First-principles data

oxygen vacancy in TaN(001)/a-SiO$_2$/TaN(001) stack with oxygen content raised by 4.0 atoms per nm² (amorphous SiO$_2$ region, 7.6 Å away from the last atomic plane of the electrode at interface 1, bonded to 2×Si, 8.0×10¹³ cm⁻²) was studied in LAK (remark: one site in one model; in the electrode's N vacancy, the O ends in a void beside the site; not checked against measurements), where its O scavenging energy with the electrode interior taking up this site's O interstitially (negative = energy gain) equals 3.96 eV and its scavenging energy for moving this site's O into an existing N vacancy in the electrode (negative = favourable) equals 4.28 eV.
the loss of one F atom from adsorbed CF$_3$C(O)CC(CF)O to the Cu(111) surface, leaving CF$_2$C(O)CC(CF)O* and F* was studied in rev-vdW-DF2, where its breaking C-F bond distance at the TS equals 2.06 Å, its ν‡ (magnitude of the imaginary frequency, fixed slab) equals 212 cm-1, its Bader charge on the adsorbate in the transition state (net) equals -1.71 e and its zero-point energy correction to the forward activation energy equals -0.05 eV.
the first transition state in the aqueous cleavage of the Si-Cl bond of Si(OSiH3)2(OH)-Cl (a cluster model of SiO2 with leftover Cl) by HF (3 further explicit waters, etchant at 1 mol/L, associative path; at this point: Si-F forms and 2 H transfers) was studied in B3LYP-D4/C-PCM, where its distance between the central Si and the leaving Cl equals 2.142 Å, its magnitude of the imaginary vibrational frequency equals 211 cm-1, its incipient Si–F bond length equals 2.228 Å and its ∠(incoming group···central atom–leaving group) equals 176 degrees.
Dichlorobis(cyclopentadienyl)hafnium adsorbed on amorphous Ta$_2$O$_5$ with 4.7×10¹⁴ OH/cm² (supercell area of 1.27 nm²) was studied in r2SCAN+rVV10 (remark: one patch of a glass that a learned potential made; the slab has a lower form), where its adsorption-induced change in cell dipole moment, positive with the positive end outward equals 0.00 e Å, its zero-point energy correction to the adsorption energy equals 0.03 eV and its entropy of adsorption in the harmonic approximation at 250 °C and 1 bar equals -201 J/(mol K).
the gas-phase reaction Ag(acac) → Ag + acac (acac: acetylacetonato) was studied in a collision-limit estimate on ωB97M(2)//PBE0-D3(BJ) (remark: not checked against measurements), where its log10 of an upper bound on the high-pressure rate constant in s⁻¹ at 200 °C equals -9.4, its log10 of an upper bound on the high-pressure rate constant in s⁻¹ at 300 °C equals -4.8 and its log10 of an upper bound on the high-pressure rate constant in s⁻¹ at 400 °C equals -1.5.
Within B2GP-PLYP-D3(BJ)//ωB97X-D3(BJ), the gas-phase ion-pair formation e⁻ + CH2tBu → Me2C=CH2⁺ + CH3⁻ + e⁻ (parent molecule: neopentyl radical) (remark: not checked against measurements) is found to have a thermodynamic threshold energy at 0 K of 9.81 eV.
The reaction Si-O + NH3 → Si-NH2 + H-O of one molecule with one Si-O bond in P-doped amorphous SiO2 (PSG) with eight Si atoms for every P atom (simulation cell Si$_{32}$P$_4$O$_{74}$) (at one 1.65 Å bond picked for a low transition state, with the attacked Si bonded to 4 O, and the leaving O to 1 P and 1 Si at an angle of 153° to the bond, in the product) was studied in r2SCAN+rVV10 (remark: the glass is a bond-switching model), where its Si···O separation of the attacked centre and the leaving atom equals 3.77 Å, its Si(attacked)–N(molecule) distance equals 1.67 Å, its distance between the attacking molecule's nitrogen and the transferring hydrogen equals 3.45 Å and its distance between the leaving-group oxygen and the transferring hydrogen equals 0.99 Å.
Within r2SCAN+rVV10, w-AlN:Lu with Lu at 50% of cation sites (fully relaxed Al$_{24}$Lu$_{24}$N$_{48}$ supercell, one special quasi-random structure) is found to have a mean Born effective charge of aluminum at right angles to the c axis of 2.68 e, a mean Born effective charge of aluminum parallel to the c axis of 2.80 e, a mean Born effective charge of lutetium at right angles to the c axis of 2.85 e, a mean Born effective charge of lutetium parallel to the c axis of 3.20 e, a mean Born effective charge of nitrogen at right angles to the c axis of -2.77 e and a mean Born effective charge of nitrogen parallel to the c axis of -3.00 e.
the gas-phase reaction ZnH2 + HF → ZnHF + H2 was studied in transition-state theory on ωB97M(2)//PBE0-D3(BJ) (remark: not checked against measurements; the barrier from the reactants' complex may be much higher), where its log10 of the effective first-order rate constant in s⁻¹ for 100 Pa of coreactant at 200 °C equals 0.4, its log10 of the effective first-order rate constant in s⁻¹ for 100 Pa of coreactant at 300 °C equals 1.1 and its log10 of the effective first-order rate constant in s⁻¹ for 100 Pa of coreactant at 400 °C equals 1.6.
polar orthorhombic Hf$_{0.5}$Zr$_{0.5}$O$_2$ (space group 29) with a cation-site Sn fraction of 18.8% (fully relaxed Hf$_{13}$Zr$_{13}$Sn$_6$O$_{64}$ supercell, one special quasi-random structure) was studied in GGA-PBEsol (remark: not checked against measurements; uncertain, as one strain is very soft), where its isotropic aggregate bulk modulus, (K$_V$ + K$_R$)/2 equals 155 GPa and its shear modulus (Voigt–Reuss–Hill average) equals 94 GPa.
Within RPBE, a single Rh adatom on bare TiC(100) (remark: the same calculation in r2SCAN+rVV10 missed its lab check on metal adatoms) is found to have an E$_b$ of the adatom relative to the free atom (negative = bound) of -3.634 eV.
Within ωB97M-V/SMD//B3LYP-D4, aqueous-phase Si–C bond cleavage by H2O in a Si(OSiH$_3$)(OH)$_2$-CH$_3$ cluster model of low-k organosilicate glass (model with 3 extra explicit waters, reacting associatively in pure water) (remark: this method missed its lab check; a lower path may exist) is found to have a gas-phase electronic contribution to ΔG‡ at 25 °C of 153.8 kJ/mol, an implicit solvation contribution to the free energy barrier at 25 °C of -5.0 kJ/mol, a ZPE correction to the activation free energy at 25 °C of 1.0 kJ/mol, a ΔH‡_thermal (25 °C, excl. ZPE) of -4.4 kJ/mol and an entropic contribution (−TΔS‡) to the Gibbs free energy of activation at 25 °C of 53.9 kJ/mol.